Computed values

* bimolecular surface reaction of RhCl(PF3)2 and Al(CH3)2 adsorbates to Al(CH3)2Cl and Rh(PF3)2 adsorbates on the (100) face of rhodium: RPBE//rev-vdW-DF2 (remark: this method puts whole depositions too far uphill; a bond is so stretched that an adsorbate may be little more than its pieces; a ligand is bound by another atom than usual) reaction energy at infinite separation of the adsorbed species 0.14 eV
* CH2C(O)O(ads) → CHC(O)O(ads) + H(ads) on the Ir(100) surface: r²SCAN+rVV10//rev-vdW-DF2 (remark: not checked against measurements) reaction energy at infinite separation of the adsorbed species -0.23 eV
* the reaction HCOOH* → COOH* + H* on Ru(0001) precovered with 1.9 (Cp) per nm², 1.59 nm² cell: r²SCAN+rVV10//rev-vdW-DF2 (remark: not checked against measurements) reaction energy at infinite separation of the adsorbed species -1.03 eV